{"compound": "CsTi2SbO6", "space_group": "R3", "method": "r2SCAN with the gap of HSE06, with independent particles", "extinction coefficient κ of the film at a wavelength of 193 nm": 1.19, "film refractive index at 193 nm": 2.31}
{"compound": "O1 Te1 Th1", "space_group": "P4/nmm, no. 129", "method": "r2SCAN+rVV10 with the gap of HSE06, with independent particles", "extinction coefficient κ of the film at a wavelength of 193 nm": 1.68, "film refractive index at 193 nm": 2.13}
{"compound": "Ga1 Pd5 Se1", "space_group": "P4/mmm, no. 123", "method": "r2SCAN, with independent particles", "extinction coefficient κ of the film at a wavelength of 193 nm": 1.51, "film refractive index at 193 nm": 1.73}
{"compound": "SrErNiH5", "space_group": "P21/m", "method": "r2SCAN with the gap of HSE06, with independent particles", "extinction coefficient κ of the film at a wavelength of 193 nm": 1.17, "film refractive index at 193 nm": 2.25}
{"compound": "Mg2Hg2Te3I2", "space_group": "I-4m2", "method": "r2SCAN+rVV10 with the gap of HSE06, with independent particles", "extinction coefficient κ of the film at a wavelength of 193 nm": 1.68, "film refractive index at 193 nm": 2.27}
{"compound": "hcp Co", "method": "r2SCAN, with independent particles", "extinction coefficient κ of the film at a wavelength of 193 nm": 1.42, "film refractive index at 193 nm": 1.11, "thickness needed to block 193 nm light to OD 3 [nm]": 78}